r²SCAN gives ZrCu$_{3}$Zn$_{2}$ in No. 194 a closest Cu–Zn contact distance of 2.48 angstrom and a closest Zr–Cu contact distance of 2.72 angstrom.

r²SCAN gives Ce$_{5}$Ru$_{3}$Al$_{2}$ in No. 146 a closest Ce–Ru contact distance of 2.41 angstrom and a closest Ru–Al contact distance of 2.55 angstrom.

r²SCAN predicts that CeMg$_{2}$P$_{2}$ in No. 164 has a closest Mg–P contact distance of 2.56 angstrom and a closest Ce–P contact distance of 3.05 angstrom.

r²SCAN predicts that Ba$_{4}$YbRu$_{3}$O$_{12}$ in No. 8 has a closest Ru–O contact distance of 1.91 angstrom, a closest Yb–O contact distance of 2.17 angstrom and a closest Ba–O contact distance of 2.79 angstrom.

r2SCAN+rVV10 predicts that C18H24MgN2O10 in P-1 has a closest H–O contact distance of 0.97 angstrom, a closest N–H contact distance of 1.03 angstrom, a closest H–C contact distance of 1.08 angstrom, a closest C–O contact distance of 1.24 angstrom, a shortest C–C distance of 1.38 angstrom and a closest Mg–O contact distance of 2.06 angstrom.

r²SCAN predicts that Cs3AlGe2O7 in C2/c has a closest Ge–O contact distance of 1.71 angstrom, a closest Al–O contact distance of 1.75 angstrom and a closest Cs–O contact distance of 2.92 angstrom.

r²SCAN gives Li$_{3}$BaCrN$_{3}$ in No. 148 a closest Cr–N contact distance of 1.76 angstrom, a closest Li–N contact distance of 2.08 angstrom and a closest Ba–N contact distance of 2.76 angstrom.

r²SCAN gives Ag5Zn2Al4 in C2/m a closest Ag–Al contact distance of 2.67 angstrom and a closest Ag–Zn contact distance of 2.71 angstrom.

r²SCAN gives MgNi3Si2 in P63/mmc a closest Ni–Si contact distance of 2.28 angstrom and a closest Mg–Ni contact distance of 2.68 angstrom.

r²SCAN predicts that La$_{2}$Rh$_{3}$AuSn$_{4}$ in No. 115 has a closest Rh–Sn contact distance of 2.56 angstrom, a closest Au–Sn contact distance of 2.70 angstrom and a closest La–Sn contact distance of 3.48 angstrom.

r²SCAN gives Ni$_{4}$RuZn$_{5}$ in No. 47 a closest Ni–Zn contact distance of 2.47 angstrom and a closest Ru–Zn contact distance of 2.60 angstrom.

r²SCAN gives YCuSn$_{3}$ in No. 57 a closest Cu–Sn contact distance of 2.67 angstrom, a shortest Sn–Sn distance of 3.02 angstrom and a closest Y–Sn contact distance of 3.12 angstrom.

r²SCAN predicts that SrTiIrO$_{6}$ in No. 149 has a closest Ir–O contact distance of 1.93 angstrom, a closest Ti–O contact distance of 1.96 angstrom and a closest Sr–O contact distance of 2.52 angstrom.

r²SCAN predicts that MnFe$_{2}$NiN in No. 123 has a closest Fe–N contact distance of 1.88 angstrom, a closest Mn–N contact distance of 1.96 angstrom and a closest Mn–Ni contact distance of 2.66 angstrom.

r²SCAN predicts that RbTe3O6F in R-3 has a closest Te–O contact distance of 1.90 angstrom, a closest Te–F contact distance of 2.46 angstrom and a closest Rb–F contact distance of 2.83 angstrom.

r²SCAN predicts that LiGdCr$_{2}$O$_{8}$ in No. 119 has a closest Cr–O contact distance of 1.63 angstrom, a closest Gd–O contact distance of 2.31 angstrom and a closest Li–O contact distance of 2.32 angstrom.

r²SCAN gives ScNiRhPd in No. 47 a closest Ni–Pd contact distance of 2.69 angstrom and a closest Sc–Rh contact distance of 2.69 angstrom.

r²SCAN gives Cr$_{2}$Ru$_{5}$SiB$_{2}$ in No. 127 a closest Ru–B contact distance of 2.14 angstrom, a closest Ru–Si contact distance of 2.46 angstrom and a closest Cr–B contact distance of 2.53 angstrom.

r²SCAN gives Ba12Ag6Sn in Im-3 a shortest Ag–Ag distance of 2.84 angstrom, a closest Ba–Ag contact distance of 3.32 angstrom and a closest Ba–Sn contact distance of 4.06 angstrom.

r2SCAN+rVV10 predicts that Tl$_{3}$NpSe$_{3}$ in No. 11 has a closest Np–Se contact distance of 2.90 angstrom and a closest Tl–Se contact distance of 3.01 angstrom.

r2SCAN+U gives CeB$_{2}$O$_{4}$Br in No. 2 a closest B–O contact distance of 1.33 angstrom, a closest Ce–O contact distance of 2.39 angstrom and a closest B–Br contact distance of 2.94 angstrom.

r2SCAN+rVV10 gives TaNb$_{3}$Se$_{8}$ in No. 166 a closest Ta–Se contact distance of 2.59 angstrom and a closest Nb–Se contact distance of 2.60 angstrom.

r2SCAN+rVV10 gives C$_{4}$H$_{10}$O$_{2}$SSn in No. 62 a closest H–C contact distance of 1.09 angstrom, a closest C–O contact distance of 1.26 angstrom, a closest H–S contact distance of 1.34 angstrom and a closest Sn–C contact distance of 2.13 angstrom.

r²SCAN predicts that KPaO2Se in P4mm has a closest Pa–O contact distance of 2.16 angstrom, a closest Pa–Se contact distance of 2.81 angstrom and a closest K–O contact distance of 2.97 angstrom.